* gaseous AlH2(NEtMe), name: (ethylmethylamido)dihydridoaluminium: ωB97M-V//ωB97X-D3(BJ) (remark: not checked against measurements; the ion is at best metastable) AEA -0.15 eV, anion vertical electron detachment energy (VEDE) 0.50 eV
* hcp Co, Co-vacancy-assisted migration of Co-site Zn, path: the lowest for long-range travel within one plane: RPBE (remark: a rival form or path lies close; this method missed its lab check) E_m(ΔV/V_0 = -1.5%, hydrostatic strain) 0.946 eV, E_m(ΔV/V_0 = +1.5%, hydrostatic strain) 0.883 eV, diffusion barrier at -2% equibiaxial strain in the (001) plane 0.998 eV, diffusion barrier at +2% equibiaxial strain in the (001) plane 0.782 eV, lowest migration barrier over all orientations with uniaxial stress along [100] giving -1% strain 0.889 eV, lowest migration barrier over all orientations with uniaxial stress along [100] giving +1% strain 0.876 eV